DFT results

## ZnCd2Se3 (space group I212121)
LDA results
remark: doubtful: it includes the strain energy of another functional's geometry
ZnSe–CdSe mixing energy (P6222 endmembers as reference): 10.82 meV per atom

## orthorhombic Zn2CdSe3 (space group I212121, No. 24)
PET-OMat-S (machine-learned potential) results
ZnSe–CdSe mixing energy (P6222 endmembers as reference): 12.90 meV per atom